the reaction Rh(Cp)* + O* → Rh(cyclo[CCHCHCHCH])* + OH* on Rh(211) was studied in optB88-vdW//rev-vdW-DF2 (remark: this method puts whole depositions too far uphill), where its surface reaction energy ΔE, each adsorbate in its own cell equals 0.11 eV. The reaction HexSH → C6H13S* + H* (HexSH = hexanethiol) on bare Ru(0001) (1.01 nm² cell) was studied in rev-vdW-DF2//r2SCAN+rVV10 (remark: not checked against measurements), where its reaction energy with the products still adsorbed, referenced to the separated reactants equals -3.30 eV. Within r2SCAN+rVV10, the reaction [CHO2]* + HfCl4 → Cl* + [CHO2]HfCl3* at a full inhibitor layer of HCOOH (bound by HCOOH + OH* → CHO2* + H2O; 6.7 per nm²), less one molecule per cell, on a-HfO<sub>2</sub> (6.7 OH/nm²) (surface cell area 1.19 nm²) (remark: not checked against measurements; in the adsorbed product the ligand only bridges to the surface; one patch of a glass that a learned potential made; other bonds change too) is found to have a reaction energy with the products still adsorbed, referenced to the separated reactants of -1.34 eV. Within HSE06-D3(BJ)//r2SCAN+rVV10, the reaction NH2* + PhSH → SPh* + NH3 (PhSH = benzenethiol) on amorphous Si3N4 with 4.3 NH2 and 4.3 NH per nm² (1.16 nm² cell) (remark: not checked against measurements; its edge-sharing tetrahedra may be unusually reactive; one patch of a glass that a learned potential made; the slab has a lower form) is found to have a reaction energy with the products still adsorbed, referenced to the separated reactants of -0.52 eV, an energy of the separated products relative to the separated reactants of -0.36 eV and a reaction energy for desorption of the gaseous product of 0.16 eV. Within rev-vdW-DF2, splitting of Ti(NH)I3* into TiI3* + NH* on the mixed nitrogen/titanium-terminated TiN(100) surface (remark: this method puts whole depositions too far uphill) is found to have a surface reaction energy ΔE, each adsorbate in its own cell of 2.01 eV. the reaction Ru(tmm)(CO)3* → Ru(CO)3* + tmm* on Ru/Si-terminated CsCl-type RuSi(110) (tmm: trimethylenemethane) was studied in rev-vdW-DF2 (remark: this method puts whole depositions too far uphill), where its surface reaction energy ΔE, each adsorbate in its own cell equals -2.02 eV. SiH<sub>2</sub>Br<sub>2</sub>* → SiHBr<sub>2</sub>* + H* on the Si-terminated tetragonal WSi<sub>2</sub>(112) surface was studied in optB88-vdW//rev-vdW-DF2 (remark: not checked against measurements), where its surface reaction energy ΔE, each adsorbate in its own cell equals -1.28 eV. SiH<sub>2</sub>I<sub>2</sub>* → SiH<sub>2</sub>I* + I* on Si-terminated tetragonal MoSi<sub>2</sub>(112) with 16.9 preadsorbed Si atoms/nm² (supercell area of 1.24 nm²) was studied in r2SCAN+rVV10//rev-vdW-DF2 (remark: not checked against measurements; the surface itself rearranges; the layer rearranges into a lower form than its reference; the layer has a lower arrangement that the search missed), where its surface reaction energy ΔE, each adsorbate in its own cell equals -1.66 eV. splitting of Si(CH3)2* into co-products SiCH3* and CH3* on the (111) face of iridium was studied in r2SCAN+rVV10//rev-vdW-DF2 (remark: not checked against measurements), where its surface reaction energy ΔE, each adsorbate in its own cell equals -0.49 eV. Within rev-vdW-DF2, the reaction cyclo[CCHCHCHCH]* → CHCHCHCHC* on Ni/Si-terminated NiSi(010) (axes b < a < c) (remark: not checked against measurements; the surface itself rearranges) is found to have a surface reaction energy ΔE, each adsorbate in its own cell of -0.34 eV. HF* dissociation to F* and H* on the Si-terminated Mo<sub>5</sub>Si<sub>3</sub>(110) surface was studied in r2SCAN+rVV10//rev-vdW-DF2 (remark: not checked against measurements), where its surface reaction energy ΔE, each adsorbate in its own cell equals -1.64 eV. Within RPBE//rev-vdW-DF2, CHCNC(a) → CHC(a) + CN(a), IrAl(110), Al/Ir termination (remark: not checked against measurements) is found to have a surface reaction energy ΔE, each adsorbate in its own cell of -0.39 eV.